Calculated properties

formula  space group  method  high-frequency dielectric constant ε_∞ (r2SCAN)
thallium(I) arsenate  P6₃, No. 173  r2SCAN  4.76